[DFT-r2SCAN] amorphous multicomponent oxide with In, Ga and Zn cations in a mole ratio of 1:4:1, Ga atom (neighbours O at 1.87, 1.95, 1.97, 1.97, 2.11 and 2.29 Å; nearest metal Ga at 2.89 Å; 4.45 Å from the defect) at an O vacancy (charge +1; the missing O was bonded to 1 In and 1 Ga; nearest metals Ga at 1.9 Å, In at 1.9 Å, Ga at 2.7 Å, Zn at 3.0 Å and Ga at 3.6 Å) (remark: not checked against measurements; a learned potential made the glass; this method's Ga and In couplings were 30 to 70% too small in two measured radicals; the isotropic part lacks core polarization; this form is never the stable one in HSE06): isotropic average Tr(A)/3 of the ⁶⁹Ga hyperfine tensor = 42.5 MHz, ⁶⁹Ga principal hyperfine coupling (smallest in magnitude) = 40.5 MHz, gallium-69 principal hyperfine parameter A of intermediate magnitude = 40.6 MHz, ⁶⁹Ga HFC tensor principal value of greatest magnitude = 46.4 MHz
[LAK on r2SCAN geometries] amorphous indium gallium oxide with an atomic In:Ga ratio of 1:5, Ga atom (neighbours O at 1.81, 1.84, 2.01 and 2.04 Å; nearest metal Ga at 2.82 Å; 3.49 Å from the defect) at an O vacancy (charge +1; the missing O was bonded to 3 Ga; nearest metals Ga at 1.5 Å, Ga at 1.9 Å, Ga at 2.1 Å, Ga at 3.2 Å and Ga at 3.5 Å) (remark: not checked against measurements; a learned potential made the glass; the isotropic part lacks core polarization; this form is never the stable one in HSE06): isotropic average Tr(A)/3 of the ⁶⁹Ga hyperfine tensor = 95.0 MHz, ⁶⁹Ga principal hyperfine coupling (smallest in magnitude) = 89.0 MHz, gallium-69 principal hyperfine parameter A of intermediate magnitude = 89.0 MHz, ⁶⁹Ga HFC tensor principal value of greatest magnitude = 107 MHz
[HSE06 on r2SCAN geometries] amorphous gallium zinc oxide with an atomic Ga:Zn ratio of 5:1, Ga atom (neighbours O at 1.88, 1.88 and 1.89 Å; nearest metal Ga at 2.80 Å; 2.16 Å from the defect) with the most spin in its sphere at an O vacancy holding one H (charge 0; as H on metal; the missing O was bonded to 3 Ga; nearest metals Ga at 1.7 Å, Ga at 2.2 Å, Ga at 2.4 Å, Ga at 3.1 Å and Zn at 3.5 Å) (remark: not checked against measurements; a learned potential made the glass; this method's Ga and In couplings were 30 to 70% too small in two measured radicals; the isotropic part lacks core polarization; this form is never the stable one in HSE06): isotropic average Tr(A)/3 of the ⁶⁹Ga hyperfine tensor = 3895 MHz, ⁶⁹Ga principal hyperfine coupling (smallest in magnitude) = 3814 MHz, gallium-69 principal hyperfine parameter A of intermediate magnitude = 3816 MHz, ⁶⁹Ga HFC tensor principal value of greatest magnitude = 4054 MHz
[HSE06 on r2SCAN geometries] glassy Ga2O3, Ga atom (neighbours O at 1.85, 1.86, 1.89 and 1.89 Å; nearest metal Ga at 2.95 Å; 2.96 Å from the defect) at interstitial H (charge 0; as H on metal; nearest metals Ga at 1.8 Å, Ga at 1.9 Å, Ga at 2.4 Å, Ga at 2.9 Å and Ga at 3.0 Å) (remark: a learned potential made the glass; the structure isn't a minimum in HSE06; this method's Ga and In couplings were 30 to 70% too small in two measured radicals; the isotropic part lacks core polarization; this form is never the stable one in HSE06): isotropic average Tr(A)/3 of the ⁶⁹Ga hyperfine tensor = 32.6 MHz, ⁶⁹Ga principal hyperfine coupling (smallest in magnitude) = 28.5 MHz, gallium-69 principal hyperfine parameter A of intermediate magnitude = 28.8 MHz, ⁶⁹Ga HFC tensor principal value of greatest magnitude = 40.5 MHz